Simulation summary

Within PBEsol, Co3 Ga1 Sc2 Zr2 (space group P4/mmm, #123) (superlattice with 4/4 periodicity) is found to have a net moment of 0.02 μB/atom.